crystal	space group	experiment	method	result
O1 Pb3 S1 Se1	P2₁/m, #11	-	r2SCAN+rVV10	shortest Pb–O bond length 2.25 Å; shortest Pb–S bond length 2.69 Å; shortest Pb–Se bond length 2.93 Å
MnSn3Te4	Cmmm	-	r2SCAN+rVV10	largest spin magnetic moment in an atom-centered sphere 4.48 Bohr magnetons
Se4 Ti2 Zn1	Fd-3m, #227	-	HSE06 hybrid DFT	theoretical VBM–CBM gap 0.87 eV
C14 PrMn₂	-	-	r2SCAN meta-GGA	shear modulus 34.2 GPa; E-modulus 83.1 GPa; Poisson's ratio 0.21; ρ_calc 6.37 g/cm³; hydrostatic bulk modulus 48.4 GPa; A_U 0.01
As1 Si1 Te2 Y4	P2/m, #10	-	r2SCAN+rVV10	shear modulus 46.6 GPa; E-modulus 115 GPa; Poisson's ratio 0.23; ρ_calc 5.50 g/cm³; hydrostatic bulk modulus 71.1 GPa; A_U 0.76
Co17 Lu2	P6₃/mmc, #194	-	r2SCAN meta-GGA	density of states at the Fermi energy 0.86 per eV per atom
MoO(AsF6)F3	P21/c	-	r2SCAN+rVV10 shifted to the HSE06 gap	zero-frequency electronic refractive index 1.58; high-frequency dielectric constant ε_∞ 2.51; refractive index at 589 nm 1.60; long-wavelength refractive-index anisotropy 0.057; optical birefringence at 589 nm 0.060; Abbe number (ν_d) 48
In2 Mg3 Rh2	R-3m, #166	-	r2SCAN meta-GGA	position of the reflectivity dip 440 nm; reflectance at the dip 45 %
Fe1 Ir5	P-62m, #189	-	r2SCAN meta-GGA	Fe 3d PDOS per atom integrated over occupied states 6.5; occupied Fe 3d band centre relative to E_F -3.52 eV; Ir 5d PDOS per atom integrated over occupied states 7.9; occupied Ir 5d band centre relative to E_F -3.96 eV
Ba1 Ir1 O3	C2/c, #15	Ba1 Ir1 O3 (9R, C2/m): optical gap 0.15 eV (single crystal, approximate, gap opening below the 180 K magnetic transition)	HSE06 hybrid DFT	theoretical VBM–CBM gap 0.21 eV
In2 S2 Te2 Zn1	C2, #5	-	r2SCAN+rVV10	mean Bader atomic volume of zinc 15.4 Å^3; mean Bader atomic volume of indium 21.5 Å^3; mean Bader atomic volume of tellurium 40.2 Å^3; mean Bader atomic volume of sulfur 31.1 Å^3
Am1 La1 O4	R-3m, #166	-	r2SCAN meta-GGA	magnetisation μ_0M 0.56 T; degree of spin polarisation at the Fermi energy 100 %